Calculated properties

CuH* → Cu* + H* on Cu(111)
functional: rev-vdW-DF2
d(Cu–H) at the transition state for the bond being cleaved: 2.06 angstrom
absolute value of the transition-state imaginary frequency, frozen slab: 42 cm⁻¹
net charge on the adsorbate at the saddle point (Bader partitioning): -0.16 e
E$_{ZPE}$(TS) − E$_{ZPE}$(IS): 0.00 eV

AlF$_3$ in amorphous form, ligand transfer F* + Al(CH3)3 → CH3* + AlF(CH3)2, which hands CH3 to a top Al atom (originally bonded to 5 F), lateral cell area of 1.39 nm²
functional: transition-state theory on RPBE//r2SCAN+rVV10
remark: r2SCAN+rVV10 missed its lab check on barriers; a higher saddle may lie on the way; one site of one small amorphous model; the products lie above the transition state
log10 of the reaction rate per free site (s⁻¹) from the gas at 1 Torr and 250 °C: -1.4
log10 of the reaction rate per free site (s⁻¹) from the gas at 1 Torr and 350 °C: -1.2
log10 k (k in s⁻¹) at 150 °C, starting from the adsorbed state: 10.6
log10 k (k in s⁻¹) at 250 °C, starting from the adsorbed state: 11.0
log10 k (k in s⁻¹) at 350 °C, starting from the adsorbed state: 11.3

SiH$_2$Cl$_2$/(2×2)-O/Ir(111) with a quarter monolayer of fcc-site O, molecular adsorption, coverage 0.98 nm⁻²
functional: r2SCAN+rVV10
remark: at best metastable, as a reacted form is lower in r2SCAN+rVV10
Bader charge on the adsorbate (net, positive for electron loss): 0.14 e
ΔΦ: -0.60 eV

an O vacancy near the interface of amorphous Al2O3 on amorphous InGaZnO4, 1.2 Å into the amorphous Al2O3 from interface 1
functional: HSE06
remark: one site in one model; one charge is only metastable; includes a wider rearrangement of the stack; a lower structure may be missing; this method missed its lab check
(+2/+1) charge transition level above the VBM of amorphous InGaZnO$_4$: 4.08 eV
(+2/0) charge transition level above the VBM of amorphous InGaZnO$_4$: 3.22 eV

silicon–silver neutral-atom pair in isolation, lowest-energy state found, separate α and β spatial orbitals
functional: scalar-relativistic r2SCAN
remark: spin-contaminated, so the true ground state's may differ
number of spin-up minus spin-down electrons with the atoms 0.8 Å apart: 1

the reaction ring-C6* → chain-C6* on Al-terminated Al3Ti(110), chain-C6: a chain of bare carbon atoms, ring-C6: a ring of bare carbon atoms
functional: rev-vdW-DF2
remark: this method missed its lab check; the surface itself rearranges
E$_a$ from the adsorbed reactant: 0.97 eV

clean monoclinic HfO$_2$($\bar{1}$11) surface
functional: HSE06 ΔSCF on r2SCAN+rVV10 geometries
remark: its lab check passed, but had no case like this
O 1s core-level binding energy of an interior atom about 4 Å below the surface (relative to vacuum, calibrated against one experimental peak): 535.48 eV

Si(111), with one H on each top Si atom, band of the symmetric Mo-O stretch of O bonded to Mo (one mode per cell) at the reacting site after the step Si-H* + MoO2Cl2 → Si-MoO2Cl* + HCl, 1.2 nm² cell
functional: PBEsol
remark: the product may have lower forms
bond length averaged over the stretching bonds: 1.690 angstrom

atomic H adsorbed on fluorinated α-Al2O3(0001), with 5.1 terminal F and 5.1 bridging F per nm², coverage 0.73 per nm²
functional: HSE06-D3//r2SCAN+rVV10
remark: not checked against measurements
binding energy to the surface (negative if bound): -0.03 eV
ΔE$_{ads}$ relative to ½ H$_2$(g): 2.24 eV

Ru [P63/mmc], Ti migration by the vacancy mechanism, on Ru's site, paired with a vacancy of Ru
functional: RPBE on r2SCAN geometries
remark: not checked against measurements
barrier to long-range 3D migration: 2.11 eV
E$_{saddle}$,max (solute hops) − E$_{min}$ (solute–vacancy pair): 0.65 eV
solute–vacancy binding enthalpy at 0 K (positive when the pair is bound): 0.10 eV

reaction MoBr$_4$* + SiCl$_3$* → MoBr$_3$* + SiBrCl$_3$* on the Si-terminated Mo$_3$Si(110) surface
functional: harmonic transition-state theory on r2SCAN+rVV10//rev-vdW-DF2
remark: the same calculation in rev-vdW-DF2 missed its lab check on barriers; an adsorbed state has a lower form, perhaps behind a barrier; a lower minimum than the products' lies just after the saddle
log10 of the reverse rate constant in s⁻¹ at 300 °C, per site at unit coverages: 10.2

densified non-crystalline SiO$_2$, reaction Si-O + H2O → Si-OH + H-O of one molecule with one Si-O bond, scission of a representative 1.61 Å bond, with 4 O around the attacked silicon and 2 Si subtending 143° at the leaving oxygen
functional: rev-vdW-DF2 on r2SCAN+rVV10 geometries
remark: barely checked against measurements; the glass is a bond-switching model; probably about 0.2 eV too low, to judge by coupled cluster on molecules
E$_{TS}$ (vs. free gas + empty glass): 1.60 eV